Calculated properties

Task: estimate the SCAN result for a P dopant on an O site (site 2 of 3) in clinopyroxene magnesium metagermanate (1 out of 24) (remark: doubtful: it includes the strain energy of another functional's geometry).
Answer: substitution energy 6.92 eV

Task: estimate the BEEF-vdW result for an Al dopant on an In site in wurtzite indium monophosphide in #186 (1 out of 24) (remark: doubtful: it includes the strain energy of another functional's geometry).
Answer: substitution energy -0.78 eV

Q: What does DFT (PBEsol) give for a Zn dopant on a Ge site in AgBaGeMg2 in #107 (1 out of 5)?
A: The substitution energy is 1.25 eV.

Q: What does r2SCAN meta-GGA give for a N dopant on a P site (5-fold site) in MoP2 (molybdenum diphosphide) in #36 (1 out of 24)?
A: The substitution energy is 1.93 eV.